First-principles data

amorphous phase of In-Ga-Zn-O with 2:1:1 cation stoichiometry, O atom (bonded to 1 In, 1 Ga and 1 Zn; 2.86 Å from the defect) at an O vacancy (charge 0; the missing O was bonded to 2 Ga and 1 Zn; nearest metals Ga at 1.4 Å, Ga at 1.5 Å, Zn at 2.1 Å, Ga at 2.8 Å and Ga at 3.7 Å) / r2SCAN (remark: such values missed their lab check; a learned potential made the glass) / ¹⁷O quadrupole coupling constant (C_Q): 4.26 MHz / η (EFG): 0.63